Calculated properties

| Formula | Space group | Theory | Spectral width of the indefinite-permittivity range [eV] | Absorptive part ε$_2$ of the interband dielectric function averaged from 800 to 2500 nm |
|---|---|---|---|---|
| monoclinic Ag$_2$PoSe$_3$ | C2/c | r2SCAN+rVV10 | 0.00 | 40 |